Simulation summary

Calculations on Hf8Ru3Pt (P4/mmm) with DFT-LDA yield a near-Fermi-level density of states (DOS, window half-width ≈ 0.4 eV) of 0.927 states/eV per atom.
With DFT-LDA, we obtain for Pt₃PdSe₈ (R-3m, rhombohedral) a near-Fermi-level density of states (DOS, window half-width ≈ 0.4 eV) of 0.196 states/eV per atom.
With AM05, we obtain for NbCu₃Al₂ (P6₃/mmc, hexagonal) a near-Fermi-level density of states (DOS, window half-width ≈ 0.4 eV) of 0.387 states/eV per atom.
Calculations on TaIn2O4 (Imma) with r2SCAN meta-GGA yield a near-Fermi-level density of states (DOS, window half-width ≈ 0.4 eV) of 0.162 states/eV per atom.
With HSE06 hybrid DFT, we obtain for Ag₂CoAu₉ (C2/m, monoclinic) a near-Fermi-level density of states (DOS, window half-width ≈ 0.4 eV) of 0.234 states/eV per atom, a spin polarisation in the vicinity of the Fermi level of -6.20 % and a maximum site-projected spin moment of 2.099 Bohr magnetons.
Calculations on Ca₂La₂CuAgO₈ (Amm2, orthorhombic) with DFT (PBEsol) yield a near-Fermi-level density of states (DOS, window half-width ≈ 0.4 eV) of 0.223 states/eV per atom.
With DFT (PBEsol), we obtain for Ti₃TaCo₄Al₄ (Pmm2, orthorhombic) (-0.5% (001) biaxial strain) a near-Fermi-level density of states (DOS, window half-width ≈ 0.4 eV) of 0.991 states/eV per atom, an energy difference ΔE with respect to the unstrained lattice of 0.382 meV/atom and an average in-plane stress (tensile positive) of -1.026 GPa.
With r2SCAN+rVV10, we obtain for ordered Si₃.₅Ge₀.₅C₃ (R3m, rhombohedral) (1 GPa) (remark: doubtful: the cell's symmetry or starting geometry may have kept it from a lower structure) a near-Fermi-level density of states (DOS, window half-width ≈ 0.4 eV) of 0.111 states/eV per atom.